Crystal & Space group & Functional & Result \\
\hline
rocksalt zirconium nitride(100) slab & - & the study of adsorption in HSE06 (starting from r²SCAN's structures) & energy of hydrogen adsorption with the Heyd–Scuseria–Ernzerhof (HSE06) functional -0.27 eV \\
BiZnO3 & R3 & r²SCAN & formation energy -1.20 eV per atom \\